Calculated properties

Pb4SnS2Se3 (space group R-3m), +2% isotropic strain within the (0001) plane / r²SCAN / strain-induced change in total energy 5.197 meV/atom / half-trace of the in-plane stress tensor (compression negative) 1.499 GPa
MgZnBiSbN4 (space group Pc), +2% (001) biaxial strain, out-of-plane dimension fixed / PET-OMat-S (machine-learned potential) / strain-induced change in total energy 7.050 meV/atom / half-trace of the in-plane stress tensor (compression negative) 3.564 GPa
TiSn3S7Se (space group R3m), -2% [0001] uniaxial strain / PET-MAD-S 1.6 (machine-learned potential) / strain-induced change in total energy 2.669 meV/atom / applied uniaxial stress (σ > 0 for tension) -1.817 GPa
GdAg2In (space group Fm-3m), +4.5% shear strain between [110] and [001] / PET-OMat-S (machine-learned potential) / strain-induced change in total energy 4.608 meV/atom / shearing stress (τ) 1.514 GPa
zirconium iridium copper silicide Zr2Ir3CuSi4 (space group P-4m2), +2% isotropic strain within the (001) plane / MACE-MPA-0 (machine-learned potential) / strain-induced change in total energy 2.913 meV/atom / half-trace of the in-plane stress tensor (compression negative) 1.679 GPa
MoPd intermetallic (space group Pmma), +4.5% (100) biaxial strain, out-of-plane dimension fixed / PET-OMAD-S (machine-learned potential) / strain-induced change in total energy 88.63 meV/atom / half-trace of the in-plane stress tensor (compression negative) 18.97 GPa
TaVSi6C8 (space group Pm), -1.5% [100] uniaxial strain / MACE-MPA-0 (machine-learned potential) / strain-induced change in total energy 2.348 meV/atom / applied uniaxial stress (σ > 0 for tension) -4.472 GPa
titanium sulfide TiS3 (space group P2_1/m), under +5.4% shear between [100] and [010] / rev-vdW-DF2 / strain-induced change in total energy 5.265 meV/atom / shearing stress (τ) 1.747 GPa
Bi2Ir2O7 pyrochlore, +1.5% (111) biaxial strain, out-of-plane dimension fixed / PET-OMAD-S (machine-learned potential) / strain-induced change in total energy 7.360 meV/atom / half-trace of the in-plane stress tensor (compression negative) 6.141 GPa
V3W5 (space group Im-3m), +1.2% uniaxial strain along [111] / MACE-MPA-0 (machine-learned potential) / strain-induced change in total energy 1.416 meV/atom / applied uniaxial stress (σ > 0 for tension) 2.494 GPa
Ag3PO4 (space group P-43n), +1.6% uniaxial strain along [001], other dimensions held / MACE-MPA-0 (machine-learned potential) / strain-induced change in total energy 1.158 meV/atom / applied uniaxial stress (σ > 0 for tension) 1.577 GPa
graphite (C) (space group P6_3/mmc), under +1.5% shear between [11-20] and [0001] / rVV10 / strain-induced change in total energy 0.027 meV/atom / shearing stress (τ) 0.064 GPa
Ba8Sn3GeP8 (space group P1), -1.6% isotropic strain within the (001) plane / PET-OMat-S (machine-learned potential) / strain-induced change in total energy 3.495 meV/atom / half-trace of the in-plane stress tensor (compression negative) -1.134 GPa
Ag3InSnBi intermetallic (space group R3), under +4.5% shear between [0001] and [1-100] / PET-OMat-S (machine-learned potential) (remark: doubtful: the cells may differ in a second way, such as a distortion that only some of them made, so their differences needn't come from the stated change) / strain-induced change in total energy 0.339 meV/atom / shearing stress (τ) 0.173 GPa
ordered Ta0.2Nb0.8Ru (space group P2/m), +2.4% [001] uniaxial strain / r²SCAN (remark: doubtful) / strain-induced change in total energy 6.151 meV/atom
Cu4Al intermetallic (space group P2_13), +1% isotropic strain within the (001) plane / PET-OMat-S (machine-learned potential) / strain-induced change in total energy 1.116 meV/atom / half-trace of the in-plane stress tensor (compression negative) 1.380 GPa
lithium silver indium selenide LiAgIn2Se4 (space group I-4), -1% isotropic strain within the (100) plane / PET-MAD-S 1.6 (machine-learned potential) / strain-induced change in total energy 0.652 meV/atom / half-trace of the in-plane stress tensor (compression negative) -0.378 GPa
V7Rh intermetallic (space group I4/mmm), -1% isotropic strain within the (001) plane / r²SCAN (remark: doubtful) / strain-induced change in total energy 2.740 meV/atom
Zr2IrRu3 (space group R-3m), +1.5% biaxial strain in the (0001) plane / GGA-PBEsol / strain-induced change in total energy 8.330 meV/atom / half-trace of the in-plane stress tensor (compression negative) 5.816 GPa
KCNS (space group Pbcm), +1% uniaxial strain along [100] / PET-OMAD-S (machine-learned potential) / strain-induced change in total energy 0.119 meV/atom / applied uniaxial stress (σ > 0 for tension) 0.187 GPa
CePd2Al3In5 intermetallic (space group Cm), -3% isotropic strain within the (100) plane / PET-OMat-S (machine-learned potential) / strain-induced change in total energy 12.41 meV/atom / half-trace of the in-plane stress tensor (compression negative) -3.212 GPa
barium iron oxide BaFe4O7 (space group P6_3/m), +2.25% [1-100] uniaxial strain / MACE-MPA-0 (machine-learned potential) (remark: not the ground state) / strain-induced change in total energy 2.621 meV/atom / applied uniaxial stress (σ > 0 for tension) 2.673 GPa
Co2PtNi intermetallic (space group P4/mmm), -2.4% (001) biaxial strain, out-of-plane dimension fixed / PET-OMat-S (machine-learned potential) / strain-induced change in total energy 17.70 meV/atom / half-trace of the in-plane stress tensor (compression negative) -9.600 GPa
barium zinc oxide BaZnO2 (space group P3_121), -0.8% isotropic strain within the (10-10) plane / rigid-ion Morse (force field) / strain-induced change in total energy 0.694 meV/atom / half-trace of the in-plane stress tensor (compression negative) -0.817 GPa